1. SiH3N(CH3)2 adsorbed on Si-terminated Mo3Si(110) precovered with 8.9 Cl per nm², 1.35 nm² cell: rev-vdW-DF2 (remark: this method missed its lab check on clean surfaces) ΔE_ads (negative for stable adsorption) -0.43 eV
2. SiH3CH3 adsorbed on the Ni/Si-terminated (111) surface of NiSi precovered with 1.9 Me-amd per nm², 1.54 nm² cell, Me-amd: N,N'-dimethylacetamidinate: rev-vdW-DF2 (remark: this method missed its lab check on clean surfaces) ΔE_ads (negative for stable adsorption) -0.38 eV
3. (CH3)3CNH2 on the (0001) surface of ruthenium precovered with 5.9 CH3 species per nm², 1.02 nm² cell: optB88-vdW//rev-vdW-DF2 (remark: the same calculation in rev-vdW-DF2 missed its lab check on clean surfaces) ΔE_ads (negative for stable adsorption) -0.90 eV, change in E_ads with respect to the pristine surface (positive = less strongly bound) 0.59 eV
4. CHF3 adsorbed on Si0.5Ge0.5(100) with OH on the Si and H on the Ge of each dimer, on alternate sides of the row, coverage 0.82 per nm², intact: r2SCAN+rVV10 (remark: not checked against measurements; one random arrangement of the alloy) binding energy to the surface (negative if bound) -0.37 eV